{"formula": "monoclinic HfO2", "sg": "P21/c", "case": "Nb(Hf)-O(i) associate, charge -2, spin 1/2, about C1 symmetry, nucleus: Hf with 8 O at 2.07 to 2.53 Å, 3.37 Å from the atom with the most spin", "xc": "r²SCAN on HSE06 geometries", "remark": "hardly checked against measurements for such a metal; the isotropic part lacks core polarization", "isotropic hyperfine coupling constant of ¹⁷⁷Hf [MHz]": 21.6, "¹⁷⁷Hf anisotropic hyperfine parameter b (A∥ = a + 2b) [MHz]": -0.42}
{"formula": "α-Al2O3(0001) (hydroxylated, bridging OH: 15.3 nm⁻²)", "case": "gain peak (mostly the O-H stretch of hydrogen-bonded OH bonded to two Al; the lower in wavenumber of 2 such) in the infrared difference spectrum (after less before, reacting groups only, field normal to the surface, 20 cm-1 line width) of the step O-H* + SiPh(OMe)3 → O-SiPh(OMe)2* + MeOH, lateral cell size 1.4 nm²", "xc": "r²SCAN+rVV10", "remark": "not checked against measurements; the product may have lower forms", "IR intensity increase ΔI per cell, as one line of the same peak height [km/mol]": 180}
{"formula": "amorphous In-Ga-Zn oxide (In:Ga:Zn = 1:4:1)", "case": "O atom (bonded to 2 In and 2 Ga; 2.69 Å from the defect) at an O vacancy (charge 0; the missing O was bonded to 2 Ga and 1 Zn; nearest metals Ga at 1.6 Å, Zn at 1.7 Å, Ga at 2.2 Å, Ga at 2.6 Å and In at 3.3 Å)", "xc": "LAK on r²SCAN geometries", "remark": "such values missed their lab check; a learned potential made the glass", "NQCC C_Q for ¹⁷O [MHz]": 2.48}
{"formula": "aqueous In(OH)2(H2O)-PH2 + OH⁻ reaction (In–P cleavage, InP cluster model)", "case": "6 additional explicit water molecules, 1 M etchant, hydrolysis", "xc": "ωB97M-V/C-PCM//B3LYP-D4", "remark": "this method missed its lab check; includes the metal's uptake of water; the metal may hold too few waters", "Gibbs free energy of the reactant complex relative to the separated reactants at 25 °C [kJ/mol]": -63.5, "relative Gibbs free energy of TS1 vs. separated reactants (In–P cleavage, 25 °C) [kJ/mol]": 35.0, "Gibbs energy of the intermediate relative to the separated reactants, with the bond broken and no new group other than water on the metal, 25 °C [kJ/mol]": 24.2, "Gibbs free energy of the second transition state (H transfer) relative to the separated reactants at 25 °C [kJ/mol]": 26.4, "product-complex free energy at 25 °C, referenced to the free reactants [kJ/mol]": -25.9}
{"formula": "OH-terminated amorphous SiO2 (4.1 OH nm⁻²)", "case": "band of the Si-O stretch of O bonded to Hf and Si (one mode per cell) at the reacting site before the step O-H* + (O)2Hf(NEtMe)2* → (O)3Hf(NEtMe)* + HNEtMe (earlier: Hf(NEtMe)4 binds at O-H and loses NEtMe as HNEtMe, then the grafted group loses NEtMe as HNEtMe to another O-H), lateral cell size 1.5 nm²", "xc": "r²SCAN+rVV10", "remark": "such values missed their lab check in r2SCAN+rVV10; one small patch, and a learned potential made the glass", "harmonic vibrational frequency [1/cm]": 963, "harmonic frequency with H replaced by D [1/cm]": 969}
{"formula": "Ni", "sg": "Fm-3m", "case": "kink in a densely packed, square-faceted step of type A on the (111) facet, non-reconstructed (9 7 13) vicinal model, 6.1 Å between kinks, 8.2 Å terraces", "xc": "GGA-PBEsol", "remark": "the same calculation in r2SCAN+rVV10 missed its lab check", "kink creation energy [meV]": 189, "average distance between independent, thermally generated kinks as estimated at 25 °C [nm]": 200, "average distance between independent, thermally generated kinks as estimated at 200 °C [nm]": 13, "average distance between independent, thermally generated kinks as estimated at 400 °C [nm]": 3.5}
{"formula": "amorphous indium zinc oxide with an atomic In:Zn ratio of 5:1", "case": "60 In atoms, undefected host, quenched structure no. 7", "xc": "r²SCAN", "remark": "not checked against measurements; a learned potential made the glass", "mean In 1s core-level binding-energy shift in the initial-state approximation for the 30 sites bonded to 5 O, with respect to the mean of all In sites [eV]": 0.08, "mean In 1s core-level binding-energy shift in the initial-state approximation for the 28 sites bonded to 6 O, with respect to the mean of all In sites [eV]": -0.09}
{"formula": "inward diffusion of N at the Si/Ti-terminated C54-TiSi2(131) surface", "case": "axes a < b < c, the most weakly bound atom of an adsorbed layer of 5.4 N atoms/nm² (4 per cell), with the others left on the surface, from its most stable site on the surface to that up to 2.15 Å deep", "xc": "RPBE + harmonic transition-state theory on rescaled rev-vdW-DF2 geometries and vibrations", "remark": "not checked against measurements; a lower route may have been missed", "decadic logarithm of the 200 °C rate coefficient in s⁻¹": 0.5, "decadic logarithm of the 300 °C rate coefficient in s⁻¹": 2.7, "decadic logarithm of the 400 °C rate coefficient in s⁻¹": 4.3}
{"formula": "clean Pt(111)", "case": "ordered monolayer of the phosphonic acid C11H26NO3P (R-PO(OH)2 → RPO3H* + ½ H2, R = 11-aminoundecyl), packing density 5 molecules/nm², 1 per supercell", "xc": "BEEF-vdW on rev-vdW-DF2 geometries", "remark": "not checked against measurements", "work function Φ of the uncoated substrate [eV]": 5.92}
{"formula": "In-Ga-Zn oxide (amorphous, 3:1:1 metal atomic ratio)", "case": "O atom (neighbours Ga at 1.90 Å (which has 4 O), In at 2.09 Å (5 O), In at 2.22 Å (6 O), In at 2.43 Å (6 O); 2.0 Å from the defect) at an O vacancy (charge +2; the missing O was bonded to 2 In and 1 Ga; nearest metals Ga at 1.7 Å, In at 2.1 Å, In at 2.3 Å, In at 3.2 Å and Ga at 3.3 Å)", "xc": "r²SCAN ΔSCF", "remark": "not checked against measurements; a learned potential made the glass; without the cell's charged background, about 0.2 eV higher per unit of positive charge", "O 1s core-level binding energy shift relative to the O average in the defect-free film [eV]": 0.78}
{"formula": "In-Ga-Zn oxide (amorphous, 3:1:2 metal atomic ratio)", "case": "hydroxyl's O at interstitial H (charge +1)", "xc": "LAK with a full core hole on r²SCAN geometries", "remark": "such values missed their lab check; a learned potential made the glass; some sites aren't minima in HSE06; some sites include a lasting rearrangement of the glass", "ΔE_onset(O K-edge), defect minus pristine at the same atom, mean of 3 sites bonded to 2 In [eV]": 1.95, "mean change in the oxygen K-edge X-ray absorption onset energy of the same atom on introducing the defect (9 sites coordinated to 2 In and 1 Zn) [eV]": 2.02, "ΔE_onset(O K-edge), defect minus pristine at the same atom, mean of 6 sites bonded to 3 In [eV]": 2.09, "first-moment (centroid) shift ΔE of the O K-edge absorption versus the same atom in the defect-free host, mean for 29 sites [eV]": 0.97, "shift in the center of gravity of the O K-edge absorption spectrum relative to the same atom in the defect-free structure, lowest value among 29 sites [eV]": 0.61, "ΔE_centroid (O K-edge XAS, same atom with defect minus without, max over 29 sites) [eV]": 1.58}
{"formula": "C diffusion along the (11-23)[1-100] symmetric tilt grain boundary in hcp Ru", "xc": "RPBE", "remark": "the same calculation in r2SCAN missed its lab check", "Q along [1-100] (formation + migration) [eV]": 0.40, "Q along [11-2-2] (formation + migration) [eV]": 0.92, "minimum activation energy over directions, referenced to bulk diffusion [eV]": -1.00, "lowest grain-boundary diffusion activation energy relative to bulk, including the segregation energy [eV]": -2.06}